Computed values

According to r2SCAN, NbRuAs (F-43m) (on the lattice of NbRuSb) has a lowest optical phonon at the zone centre (negative if imaginary) of 156.7 cm⁻¹, a mean electronic relative permittivity of 21.21, a long-wavelength refractive index (mean over directions) of 4.606 and a birefringence (extraordinary less ordinary index) of 0.000. At the PBEsol level, Zn$_3$BeSeTe$_3$ (#25) shows a formation energy of -0.4 eV/atom. At the HSE06 level, cubic ZrCaF$_6$ (#225) (+0.8% biaxial strain in the (001) plane) shows a calculated smallest direct gap of 9.202 eV. At the PBEsol level, ZnInAl3 (Cm) shows an elastic Debye temperature of 237.2 K. At the PET-OMat-S (machine-learned potential) level, Mg3HgS2Te2 (P3m1) (remark: without LO-TO splitting) shows a highest zone-center phonon frequency of 344 cm-1. According to HSE06, InHfMg$_2$ (#123) has a density of states within about 0.2 eV of the Fermi level of 0.332 states/eV per atom, a mean Fermi velocity of 6.552 10⁵ m/s, a shear modulus (Hill average) of 48.75 GPa, a Young's modulus (Hill average) of 119.3 GPa, an elastic constant C11 of 120.2 GPa and an elastic constant C12 of 64.96 GPa. According to PBEsol, In$_2$AlSr$_3$ (#123) has a Drude plasma energy (mean over directions) of 5.082 eV, a Drude plasma energy (in the basal plane) of 5.136 eV, a Drude plasma energy (along c) of 4.973 eV, a resistivity times mean free path, ρλ (mean over directions) of 14.44 10⁻¹⁶ Ω m², a resistivity times mean free path, ρλ (in the basal plane) of 14.25 10⁻¹⁶ Ω m² and a resistivity times mean free path, ρλ (along c) of 14.84 10⁻¹⁶ Ω m². At the HSE06 level, BiRuNb (#216) shows a calculated smallest direct gap of 2.241 eV, a hole mass (harmonic mean over directions) of 0.588 m_e, a shear modulus (Hill average) of 60.02 GPa, a Young's modulus (Hill average) of 161.6 GPa, an elastic constant C11 of 272.9 GPa and an elastic constant C12 of 126.6 GPa. According to rVV10, Zr$_3$S$_3$SeTe$_2$ (#8) has a volume of 27 Å³/atom. At the r2SCAN+SOC level, AlMoSi (#43) shows a density of states within about 0.2 eV of the Fermi level of 0.548 states/eV per atom. At the r2SCAN level, Hf$_3$CN$_2$ (#189) (on the lattice of Nb3CN2) shows a resistivity from phonons at 300 K (in the basal plane) of 69.60 μΩ cm, a resistivity from phonons at 300 K (along c) of 40.21 μΩ cm, an electron-phonon coupling constant λ of 1.210 and an electrons' mean free path at 300 K of 1.778 nm. At the PBEsol level, Pb$_6$S$_5$Te (#12) shows an elastic Debye temperature of 214.1 K.